Computed values

Crystal  Symmetry  Case  Theory  Remark  Result
Hf3Zr4TiN8  R-3m  B substituting for N (next to 3 Hf and 3 Zr), 1 in 16  HISS  -  density of states within about 0.4 eV of the Fermi level 0.270 states/eV per atom
AlB2-type ZrB₂  -  aluminum dopant on a zirconium site (Al_Zr), 1 in every 8 substituted  DFT-PBEsol  -  density of states within about 0.4 eV of the Fermi level 0.103 states/eV per atom
Sn₂GeTe₄  #12  -  DFT (r2SCAN)  -  density of states within about 0.4 eV of the Fermi level 0.377 states/eV per atom; shear modulus (Hill average) 16.38 GPa; Young's modulus (Hill average) 42.87 GPa; Poisson's ratio (Hill average) 0.309; longitudinal speed of sound in a polycrystal 3.098 km/s; transverse speed of sound in a polycrystal 1.629 km/s
La₂PdAgSb₄  #115  cadmium dopant on a palladium site (Cd_Pd), 1 in every 4 substituted  r²SCAN-L  -  density of states within about 0.4 eV of the Fermi level 0.433 states/eV per atom
La₇Bi₂SbN₂  #139  iron dopant on a bismuth site (Fe_Bi), 1 in every 4 substituted  DFT-PBEsol  -  density of states within about 0.4 eV of the Fermi level 0.811 states/eV per atom; spin polarisation near the Fermi level -11.23 %; net spin moment of the cell 2.022 μB; largest spin moment on one atom 2.548 μB
ThOs₂  #227  yttrium dopant on a thorium site (Y_Th), 25% Y substitution  r²SCAN+D3(BJ)  -  density of states within about 0.4 eV of the Fermi level 0.847 states/eV per atom
TiMo₅IrAg  #25  platinum dopant on a silver site (Pt_Ag), 1 in every 4 substituted  DFT-PBEsol  -  density of states within about 0.4 eV of the Fermi level 0.994 states/eV per atom
L10 TaIr  -  niobium dopant on a tantalum site (Nb_Ta), 6.25% Nb substitution  DFT-PBEsol  -  density of states within about 0.4 eV of the Fermi level 0.743 states/eV per atom
WTi₃Mo₂C₆  #12  -  optB88-vdW  -  density of states within about 0.4 eV of the Fermi level 0.344 states/eV per atom
Zr₂RuZn  #123  -  r²SCAN+SOC  -  density of states within about 0.4 eV of the Fermi level 0.492 states/eV per atom
Mg₂Rh₅B₄  #69  -  mBEEF  -  density of states within about 0.4 eV of the Fermi level 0.291 states/eV per atom
D022 NbAl₃  #139  beryllium dopant on an aluminum site (Be_Al) (site 1 of 2), 3.7% Be substitution  r²SCAN+rVV10  -  density of states within about 0.4 eV of the Fermi level 0.198 states/eV per atom
Sc₄PdNi₂Cu  #166  zinc dopant on a palladium site (Zn_Pd), 1 in every 4 substituted  vdW-DF3-opt1  -  density of states within about 0.4 eV of the Fermi level 0.735 states/eV per atom
IrNi3Si2  Pmc21  neutral Ir vacancy, 24-atom cell  DFT-PBEsol  -  density of states within about 0.4 eV of the Fermi level 0.337 states/eV per atom
Zr₂Ti₂CrN₅  #160  neutral titanium on the zirconium site (Ti_Zr) (site 2 of 2), supercell size: 40 atoms  DFT-PBEsol  -  density of states within about 0.4 eV of the Fermi level 0.385 states/eV per atom; spin polarisation near the Fermi level -3.36 %; net spin moment of the cell 7.965 μB; largest spin moment on one atom 1.938 μB
TaNb₂Mo₅  #139  hafnium dopant on a niobium site (Hf_Nb), 1 in every 8 substituted  DFT (LDA)  -  density of states within about 0.4 eV of the Fermi level 0.619 states/eV per atom
TiWSi₄  #12  -  LDA (VWN)  -  density of states within about 0.4 eV of the Fermi level 0.442 states/eV per atom
Pd₅Sn₂  #15  indium dopant on a tin site (In_Sn), 1 in every 8 substituted  hybrid DFT (HSE06)  -  density of states within about 0.4 eV of the Fermi level 0.281 states/eV per atom
Hf₅Zr₂N₂  #12  oxygen dopant on a nitrogen site (O_N), 1 in every 8 substituted  hybrid DFT (HSE06)  -  density of states within about 0.4 eV of the Fermi level 0.638 states/eV per atom
Y₅Si₃  #193  iridium dopant on a silicon site (Ir_Si), 1 in every 12 substituted  AM05  -  density of states within about 0.4 eV of the Fermi level 0.724 states/eV per atom
YIrGe  #62  neutral iridium vacancy (V_Ir), supercell size: 24 atoms  DFT-PBEsol  -  density of states within about 0.4 eV of the Fermi level 0.492 states/eV per atom
Hf₃Zr₄N₇  #12  neutral hafnium vacancy (V_Hf) (site 1 of 2), supercell size: 42 atoms  r²SCAN+SOC  -  density of states within about 0.4 eV of the Fermi level 0.282 states/eV per atom
Co₂AlSi₂  #164  arsenic dopant on an aluminum site (As_Al), 1 in every 6 substituted  DFT (r2SCAN)  -  density of states within about 0.4 eV of the Fermi level 0.255 states/eV per atom
SnGeSe3  P-31m  Sb substituting for Sn, 1 in 6  MS-B86bl  doubtful: the cells may differ in a second way, such as a distortion that only some of them made, so their differences needn't come from the stated change  density of states within about 0.4 eV of the Fermi level 0.290 states/eV per atom